DFT results

We ran r2SCAN meta-GGA on C on O's site next to Ga on Si's site in α-quartz SiO2 (P3221) (in its lowest form at each charge) (remark: the pair may not be bound; the supercell may bias an open shell's anisotropy; depends on the cell's size; not checked against measurements) and found that its sensitivity of the defect formation energy to biaxial tensile strain in the (001) plane, charge state -2, electron chemical potential at the VBM is -55 meV/%, its rate of change of the formation energy with uniaxial-stress tensile strain along [100], q = -2, Fermi energy at the valence band edge, lowest value over orientations is -93 meV/% and its max. dE_f/dε over orientations (uniaxial stress ∥ [100], tensile ε > 0, q = -2, E$_{F}$ = E$_{VBM}$) is 45 meV/%.